V2CoNi2Si4 (P3m1), neutral Ni vacancy (next to 7 Si and 1 V), 36-atom cell by DFT-PBEsol => mean outward shift of the defect site's first shell of neighbours -0.028 Å, largest shift of a host atom 0.396 Å
Te3As4 (R-3m), neutral As vacancy (6-fold site), 49-atom cell by r²SCAN+D3(BJ) => mean outward shift of the defect site's first shell of neighbours -0.072 Å, largest shift of a host atom 0.226 Å